Compound	Symmetry	Case	Theory	Remark	Principal ⁹¹Zr hyperfine value (smallest in size) [MHz]	Principal ⁹¹Zr hyperfine value (middle in size) [MHz]	Principal ⁹¹Zr hyperfine value (largest in size) [MHz]
monoclinic ZrO2	P21/c	N substitutional on O adjacent to a N substitutional on O, charge -1, spin 1/2, on the O site with 4 Zr at a mean 2.21 Å and the O site with 4 Zr at a mean 2.21 Å, about Ci symmetry, nucleus: Zr with 6 O at 2.05 to 2.30 Å and 1 N at 2.18 Å, 2.18 Å from the atom with the most spin, mean of 2 alike	DFT-HSE06	this charge is never the stable one; the isotropic part is numerically unsure by about 3 MHz; the isotropic part lacks core polarization	-7.68	-8.79	-16.2